cubic AlMo in Fd3̄m, No. 227, (001) surface, 6.2 Å slab by PET-MAD-S 1.6 (machine-learned potential) -> surface energy γ 2.48 J/m^2
monoclinic Sc₅O₂ in C2/c, No. 15 by optB88-vdW -> electronic DOS in a window of about ±0.4 eV centered on the Fermi energy 1.094 states/eV per atom
orthorhombic GaIn₄Te₅ in Immm, No. 71, (010) surface, 12.3 Å slab by DFT (r2SCAN) (remark: doubtful) -> electronic DOS in a window of about ±0.2 eV centered on the Fermi energy 0.303 states/eV per atom
rhombohedral CoAuS₂ in R3̄m, No. 166, (101̄0) surface, 3.8 Å slab by DFT (r2SCAN) -> magnetic moment 0.19 μ_B/atom
orthorhombic In₃Au₃Ba in Pmmn, No. 59 by optB88-vdW -> volume 25.3 Å³ per atom
A15 AuNb₃, calcium substitutional on niobium, 1 of 24 replaced by r2SCAN+SOC (remark: doubtful: it includes the strain energy of another functional's geometry) -> energy of substitution 1.26 eV
BeZnTeS in Cm by DFT-PBEsol -> calculated density 4.724 g cm⁻³, mean distance to the closest neighbouring atom 2.263 angstrom, a 12.83 angstrom, b 3.881 angstrom, c 6.714 angstrom, cell angle beta (conventional cell) 100.2 °
monoclinic Cd₃Mg₂Se₂Te₃ in Cm, No. 8 by DFT (r2SCAN) -> volume 31.6 Å³ per atom
tetragonal Al₄NiIr₂Ru in P4mm, No. 99, copper substitutional on iridium (14-fold site), 1 of 8 replaced by AM05 -> electronic DOS in a window of about ±0.4 eV centered on the Fermi energy 0.325 states/eV per atom
monoclinic Zr₂Hf₅N₂ in C2/m, No. 12, (010) surface, 8.8 Å slab by MS-PBEl -> electronic DOS in a window of about ±0.2 eV centered on the Fermi energy 0.815 states/eV per atom
HgSb2 in I41/amd, (110) surface, 8.2 Å film by DFT (LDA) (remark: doubtful: it includes the strain energy of another functional's geometry) -> surface energy γ 0.47 J/m^2
monoclinic CuSbS₂ in C2/c, No. 15, (001) surface, 5.3 Å slab by hybrid DFT (HSE06) (remark: doubtful: it includes the strain energy of another functional's geometry) -> surface energy γ 0.07 J/m^2
monoclinic SnPb₅SeS₅ in Pm, No. 6 by DFT-PBEsol -> volume 25.7 Å³ per atom
In3Ga2N5 in Cm, neutral N interstitial, 30-atom cell, from the pure elements by GAM (remark: doubtful: it includes the strain energy of another functional's geometry) -> defect formation energy 3.62 eV
orthorhombic Ni₅Pt₅Co₂Fe₄ in Amm2, No. 38, palladium substitutional on platinum (next to 2 Co, 4 Fe, 2 Ni and 4 Pt), 1 of 10 replaced by PET-OMat-S (machine-learned potential) -> energy of substitution 0.27 eV
La3IrIn3Sn2 in P-62m by WC -> electronic DOS in a window of about ±0.4 eV centered on the Fermi energy 0.443 states/eV per atom
monoclinic W₂S₃Te in P2/m, No. 10 by r2SCAN+D3(BJ)-ATM+SOC -> volume 20.0 Å³ per atom
PdCo3SiGe3 in Cm, (010) surface, 5.4 Å film by DFT-PBEsol -> E_vac − E_F 4.82 eV
monoclinic Ni₂TiHf in P2₁/m, No. 11, (100) surface, 14.2 Å slab by mBEEF (remark: doubtful: it includes the strain energy of another functional's geometry) -> surface energy γ 1.77 J/m^2
tetragonal Sn₃Ga₂Zn₃N₈ in P4̄, No. 81, carbon substitutional on nitrogen (next to 1 Ga, 2 Sn and 1 Zn), doped with 6.25% carbon by DFT-PBEsol -> calculated HOMO-LUMO gap 0.000 eV
orthorhombic SnNbTi₂ in Cmcm, No. 63, (010) surface, 9.6 Å slab by DFT (LDA) -> electronic DOS in a window of about ±0.2 eV centered on the Fermi energy 1.268 states/eV per atom
tetragonal Rh₆Ti₉Ta in P4/mmm, No. 123, middle pair by hybrid DFT (HSE06) (remark: doubtful: it includes the strain energy of another functional's geometry) -> pair binding energy (negative = bound) 0.074 eV
monoclinic MoZrTe₄ in Cm, No. 8, isolated sheet, 1 monolayer by r2SCAN+rVV10 -> energy of cleavage 0.39 J/m^2
trigonal Al₂Cu₃Ni₃ in P3m1, No. 156 by PET-OMat-S (machine-learned potential) -> E_form -0.05 eV per atom